When the etch step (*O)2Si(OH)2 + HF(g) → (*O)SiF(OH)2 + *OH (HF breaking the Si-O back bond) on OH-covered amorphous SiO2 (4.1 nm⁻²) (at a site where one Si atom starts bonded to O at 1.60, O at 1.63, O at 1.64, O at 1.64 Å, 1.45 nm² cell) is calculated with r²SCAN+rVV10 (remark: one patch of a glass that a learned potential made; one site of one small amorphous model; the surface is metastable, as it has a lower form), the ZPE correction to the activation energy from the adsorbed state is -0.05 eV, the zero-point vibrational energy correction to the TS energy, with separated reactants as the zero of energy is 0.03 eV and the zero-point energy correction to the pre-reaction adsorption energy is 0.08 eV. When the reaction SiH4(g) + H* → SiH3* + H2(g) (exchange with a surface group; the molecule's Si atom gives one of its own H atoms to the leaving group, and takes the surface's) at a surface Si atom on H-covered Si(001)-2×1, strained by +3.0% in its plane (2.51 nm² cell) is calculated with r²SCAN+rVV10, the ZPE correction to the activation barrier, relative to the adsorbed state is -0.11 eV, the ZPE correction to the apparent activation barrier, measured from the separated reactants is -0.07 eV, the ΔZPE_ads before reaction is 0.04 eV and the zero-point correction to ΔE_rxn, from the separated reactants to the separated products is -0.10 eV. When the reaction SiH2Cl2(g) → SiHCl2* + H* (dissociative adsorption; SiHCl2 goes to the Ge atom and H to the Si atom) at neighbouring atoms of two dimers in one row (bare Si and bare Ge) on clean Si(001)-2×1 (2.36 nm² cell) is calculated with r²SCAN+rVV10, the ZPE correction to the activation barrier, relative to the adsorbed state is -0.06 eV, the ZPE correction to the apparent activation barrier, measured from the separated reactants is -0.05 eV and the ΔZPE_ads before reaction is 0.01 eV.